Simulation summary

compound  symmetry  system  expt.  theory  result
perovskite ZnKF3  Pm-3m  under biaxial strain of +1.5% in the (001) plane  unstrained ZnKF3 (cubic perovskite, Pm-3m): density = 4.024 g/cm³ (295 K, X-ray density)  r2SCAN  density 3.959 g/cm³; mean distance to the nearest neighbour 2.198 Å; shortest distance from Zn to its first shell of neighbours 2.004 Å; longest distance from Zn to its first shell of neighbours 2.055 Å; strain normal to the (001) plane -1.042 %
InScS3  P21/m  -  -  r2SCAN  density 3.647 g/cm³; mean distance to the nearest neighbour 2.507 Å; lattice constant a 6.471 Å; lattice constant b 3.852 Å; lattice constant c 9.444 Å; β of the conventional cell 98.07 °
Na2Y2S2TeSe  Amm2  -  -  r2SCAN  density 4.078 g/cm³; mean distance to the nearest neighbour 2.794 Å; lattice constant a 4.097 Å; lattice constant b 9.184 Å; lattice constant c 10.70 Å; mean distance from Se to its 7 nearest neighbours 3.039 Å
Zr6MnIn2  P-62m  -  -  r2SCAN  density 7.108 g/cm³; mean distance to the nearest neighbour 2.860 Å; lattice constant a 8.140 Å; lattice constant c 3.387 Å; mean distance from the Mn site to its 6 nearest neighbours 2.604 Å